| crystal | system | functional | result |
|---|---|---|---|
| Ni(dmap) adsorbed on Al/Ni-terminated NiAl(110) | dmap: 1-dimethylamino-2-propoxide | rev-vdW-DF2 | Ni-N bond length within the adsorbate 2.04 Å; longest C-N bond length within the adsorbate 1.49 Å |
| Ni(CH3NC(CH3)NCH2)* on Ni/Si-terminated NiSi(111) | - | rev-vdW-DF2 | Ni-N bond length within the adsorbate 1.90 Å |